Computed values

compound  system  theory  remark  result
fluorine incorporated in place of oxygen in an amorphous In-Ga-O network (In-to-Ga ratio of 2 to 1)  O site, original bond lengths 1.81 Å (Ga), 2.14 Å (In), 2.28 Å (In)  HSE06 (relaxed in HSE06)  a learned potential made the glass; not checked against measurements; one site in one model  reaction energy E_r for occupying the vacant O site from ½F2 (charge state going from 0 to +1, electron chemical potential at the CBM, negative if downhill) -4.75 eV; reaction energy E_r for occupying the vacant O site from ½F2 (charge state going from +2 to +1, electron chemical potential at the CBM, negative if downhill) -3.97 eV
fluorine incorporated in place of oxygen in an amorphous Ga-Zn-O network (Ga-to-Zn ratio of 1 to 1)  O site originally coordinated by Ga (1.89 Å) and three Zn (1.94, 1.97 and 2.05 Å)  hybrid DFT (HSE06)  a learned potential made the glass; not checked against measurements; one site in one model; includes a lasting rearrangement of the glass  reaction energy E_r for occupying the vacant O site from ½F2 (charge state going from 0 to +1, electron chemical potential at the CBM, negative if downhill) -3.57 eV; reaction energy E_r for occupying the vacant O site from ½F2 (charge state going from +2 to +1, electron chemical potential at the CBM, negative if downhill) -5.43 eV
nitrogen-on-oxygen substitutional defect in amorphous indium-gallium-zinc oxide (In:Ga:Zn molar ratio of 5:1:3)  at the oxygen site bound to zinc at 1.91 and 1.98 Å and to indium at 2.16 and 2.23 Å prior to defect formation  HSE06 (relaxed in HSE06)  a learned potential made the glass; not checked against measurements, and a related check on crystals missed; one site in one model  reaction energy E_r for occupying the vacant O site from ½N2 (charge state going from +2 to -1, electron chemical potential at the CBM, negative if downhill) 0.51 eV
fluorine-on-oxygen substitutional defect in amorphous indium-gallium-zinc oxide (In:Ga:Zn molar ratio of 3:2:1)  at the oxygen site bound to gallium at 1.98 and 2.11 Å and to indium at 2.12 and 2.19 Å prior to defect formation  DD-PBE0  a learned potential made the glass; not checked against measurements; one site in one model  reaction energy E_r for occupying the vacant O site from ½F2 (charge state going from 0 to +1, electron chemical potential at the CBM, negative if downhill) -3.95 eV; reaction energy E_r for occupying the vacant O site from ½F2 (charge state going from +2 to +1, electron chemical potential at the CBM, negative if downhill) -4.78 eV
N on O's site in amorphous In-Ga oxide (In:Ga = 1:2)  at an O site originally bonded to Ga at 1.94 Å, Ga at 1.97 Å, In at 2.19 Å  DFT (r2SCAN)  a learned potential made the glass; not checked against measurements, and a related check on crystals missed; one site in one model  reaction energy E_r for occupying the vacant O site from ½N2 (charge state going from 0 to -1, electron chemical potential at the CBM, negative if downhill) 0.17 eV; reaction energy E_r for occupying the vacant O site from ½N2 (charge state going from +2 to -1, electron chemical potential at the CBM, negative if downhill) 1.38 eV
single F-for-O substitution in a low-density model of amorphous InGaZnO4 at 5.53 g/cm³  O site, original bond lengths Zn–O 2.07 Å, In–O 2.09 Å, In–O 2.15 Å, Zn–O 2.17 Å  DD-PBE0  a learned potential made the glass; not checked against measurements; one site in one model  reaction energy E_r for occupying the vacant O site from ½F2 (charge state going from 0 to +1, electron chemical potential at the CBM, negative if downhill) -3.77 eV; reaction energy E_r for occupying the vacant O site from ½F2 (charge state going from +2 to +1, electron chemical potential at the CBM, negative if downhill) -4.98 eV
nitrogen-on-oxygen substitutional defect in amorphous indium-gallium-zinc oxide (In:Ga:Zn molar ratio of 1:1:2)  O site, original bond lengths In–O 2.04 Å, Zn–O 2.07 Å, Zn–O 2.10 Å, In–O 2.17 Å  DFT (r2SCAN)  a learned potential made the glass; not checked against measurements, and a related check on crystals missed; one site in one model  reaction energy E_r for occupying the vacant O site from ½N2 (charge state going from 0 to -1, electron chemical potential at the CBM, negative if downhill) 1.02 eV; reaction energy E_r for occupying the vacant O site from ½N2 (charge state going from +2 to -1, electron chemical potential at the CBM, negative if downhill) 0.26 eV
nitrogen-on-oxygen substitutional defect in amorphous indium-gallium-zinc oxide (In:Ga:Zn molar ratio of 10:1:1)  O site with Zn–O = 1.97 Å, In–O = 2.13, 2.21 Å and Ga–O = 2.15 Å before defect formation  DFT (r2SCAN)  a learned potential made the glass; not checked against measurements, and a related check on crystals missed; one site in one model  reaction energy E_r for occupying the vacant O site from ½N2 (charge state going from +2 to -1, electron chemical potential at the CBM, negative if downhill) 2.42 eV